First-principles data

## formation of [Ni(C<sub>3</sub>H<sub>4</sub>N<sub>2</sub>)<sub>2</sub>(H<sub>2</sub>O)<sub>4</sub>]²⁺ from [Ni(C<sub>3</sub>H<sub>4</sub>N<sub>2</sub>)(H<sub>2</sub>O)<sub>5</sub>]²⁺ and C<sub>3</sub>H<sub>4</sub>N<sub>2</sub> in aqueous solution with release of H<sub>2</sub>O, ligand, in any protonation state: pyrazole
ωB97M-V/SMD//B3LYP-D4 with 12 explicit outer waters results
remark: this method missed its lab check; the method's mean absolute error on like measurements is 1.8 log units
log10 of the binding constant at 25 °C: 2.6
standard Gibbs energy of reaction at 25 °C: -15.0 kJ/mol

## complex formation in aqueous solution according to [Cu(H<sub>2</sub>O)<sub>4</sub>]⁺ + C<sub>5</sub>H<sub>5</sub>N ⇄ [Cu(C<sub>5</sub>H<sub>5</sub>N)(H<sub>2</sub>O)<sub>2</sub>]⁺ + 2 H<sub>2</sub>O, ligand, in any protonation state: pyridine
DLPNO-CCSD(T)/CBS//B3LYP-D4 plus ωB97M-V/SMD solvation with no outer waters results
remark: the same calculation in ωB97M-V/SMD missed its lab check; the method's mean absolute error on like measurements is 9.5 log units
log10 of the binding constant at 25 °C: 8.4

## formation of [Pt(NH<sub>3</sub>)<sub>3</sub>(H<sub>2</sub>O)]²⁺ from [Pt(NH<sub>3</sub>)<sub>2</sub>(H<sub>2</sub>O)<sub>2</sub>]²⁺ and NH<sub>3</sub> in aqueous solution with release of H<sub>2</sub>O
ωB97M-V/SMD//B3LYP-D4 with no outer waters results
remark: this method missed its lab check; the method's mean absolute error on like measurements is 8.1 log units
log10 of the binding constant at 25 °C: 13.4
standard Gibbs energy of reaction at 25 °C: -76.4 kJ/mol

## [Ga(H<sub>2</sub>O)<sub>6</sub>]^3+ + C<sub>3</sub>H<sub>3</sub>NS <=> [Ga(C<sub>3</sub>H<sub>3</sub>NS)(H<sub>2</sub>O)<sub>5</sub>]^3+ + H<sub>2</sub>O (aqueous), ligand, in any protonation state: thiazole
r²SCAN-D4/SMD//B3LYP-D4 with no outer waters results
remark: the same calculation in ωB97M-V/SMD missed its lab check; the method's mean absolute error on like measurements is 8.8 log units
log10 of the binding constant at 25 °C: 1.5

## HO<sub>2</sub>⁻ binding to [Al(H<sub>2</sub>O)<sub>6</sub>]³⁺ in water (giving [Al(HO<sub>2</sub>)(H<sub>2</sub>O)<sub>5</sub>]²⁺ + H<sub>2</sub>O), ligand, in any protonation state: peroxide
ωB97M-V/SMD//B3LYP-D4 with 12 explicit outer waters plus a DLPNO-CCSD(T) correction found without them results
remark: the same calculation in ωB97M-V/SMD missed its lab check; the method's mean absolute error on like measurements is 2.3 log units
log10 of the binding constant at 25 °C: 7.3

## ligand substitution [Zn(H<sub>2</sub>O)<sub>6</sub>]²⁺ + C<sub>4</sub>H<sub>4</sub>O<sub>5</sub>²⁻ ⇄ [Zn(C<sub>4</sub>H<sub>4</sub>O<sub>5</sub>)(H<sub>2</sub>O)<sub>5</sub>]⁰ + H<sub>2</sub>O in aqueous medium, ligand, in any protonation state: L-malate
ωB97M-V/SMD//B3LYP-D4 with no outer waters results
remark: this method missed its lab check; the method's mean absolute error on like measurements is 8.1 log units
log10 of the binding constant at 25 °C: 11.0
standard Gibbs energy of reaction at 25 °C: -62.7 kJ/mol

## binding of C<sub>6</sub>H<sub>6</sub>NO<sub>6</sub>³⁻ to [Ni(H<sub>2</sub>O)<sub>6</sub>]²⁺ in water to give [Ni(C<sub>6</sub>H<sub>6</sub>NO<sub>6</sub>)(H<sub>2</sub>O)<sub>2</sub>]⁻ and 4 H<sub>2</sub>O, ligand, in any protonation state: nitrilotriacetate
r²SCAN-D4/SMD//B3LYP-D4 with 12 explicit outer waters results
remark: the same calculation in ωB97M-V/SMD missed its lab check; the method's mean absolute error on like measurements is 1.9 log units
log10 of the binding constant at 25 °C: 21.9

## conversion of [Pb(NH<sub>2</sub>OH)(H<sub>2</sub>O)<sub>5</sub>]²⁺ to [Pb(NH<sub>2</sub>OH)<sub>2</sub>(H<sub>2</sub>O)<sub>3</sub>]²⁺ in water with uptake of one NH<sub>2</sub>OH and loss of 2 H<sub>2</sub>O, ligand, in any protonation state: hydroxylamine
ωB97M-V/C-PCM//B3LYP-D4 with no outer waters results
remark: the same calculation in ωB97M-V/SMD missed its lab check
log10 of the binding constant at 25 °C: 1.0

## [Cu(H<sub>2</sub>O)<sub>6</sub>]²⁺ + C<sub>2</sub>H<sub>3</sub>N<sub>4</sub>⁻ = [Cu(C<sub>2</sub>H<sub>4</sub>N<sub>4</sub>)(OH)(H<sub>2</sub>O)<sub>3</sub>]⁺ + 2 H<sub>2</sub>O (aqueous), ligand, in any protonation state: 3-amino-1,2,4-triazole
PBE0-D3(BJ)/SMD//B3LYP-D4 with 12 explicit outer waters results
remark: the same calculation in ωB97M-V/SMD missed its lab check; the method's mean absolute error on like measurements is 2.2 log units
log10 of the binding constant at 25 °C: 10.8

## reaction [Sn(H<sub>2</sub>O)<sub>5</sub>]²⁺ + SO<sub>4</sub>²⁻ ⇌ [Sn(SO<sub>4</sub>)(H<sub>2</sub>O)<sub>3</sub>] + 2 H<sub>2</sub>O in aqueous solution, ligand, in any protonation state: sulfate
ωB97M-V/C-PCM//B3LYP-D4 with no outer waters results
remark: the same calculation in ωB97M-V/SMD missed its lab check
log10 of the binding constant at 25 °C: 22.3

## [Fe(NH<sub>3</sub>)<sub>5</sub>(H<sub>2</sub>O)]^3+ + NH<sub>3</sub> <=> [Fe(NH<sub>3</sub>)<sub>6</sub>]^3+ + H<sub>2</sub>O (aqueous)
LC-ωPBE-D3(BJ)/SMD//B3LYP-D4 with no outer waters results
remark: the same calculation in ωB97M-V/SMD missed its lab check; the method's mean absolute error on like measurements is 8.8 log units
log10 of the binding constant at 25 °C: 7.5

## reaction [In(H<sub>2</sub>O)<sub>6</sub>]³⁺ + C<sub>2</sub>H<sub>4</sub>NO<sub>2</sub>⁻ ⇌ [In(C<sub>2</sub>H<sub>4</sub>NO<sub>2</sub>)(H<sub>2</sub>O)<sub>4</sub>]²⁺ + 2 H<sub>2</sub>O in aqueous solution, ligand, in any protonation state: glycinate
ωB97M-V/SMD//B3LYP-D4 with 12 explicit outer waters results
remark: this method missed its lab check; the method's mean absolute error on like measurements is 1.8 log units
log10 of the binding constant at 25 °C: 9.1
standard Gibbs energy of reaction at 25 °C: -51.9 kJ/mol